{"compound": "triclinic TiVMn2S8", "space_group": "P-1", "system": "ordering with P-1 symmetry, 33% of pairs unlike", "method": "HSE06 hybrid DFT", "remark": "doubtful: it includes the strain energy of another functional's geometry", "energy relative to the P-1 ordering with 67% unlike pairs [meV atom⁻¹]": -5.681}